[HSE06 at r2SCAN's lattice] ordered Hf0.5Zr0.5O2 (No. 7), Mg substituting for Hf, polar o-phase, Hf/Zr on alternating (001) planes, q = -2, defect point group C1: average distance between the defect Mg atom and 3 neighboring O atoms = 2.105 angstrom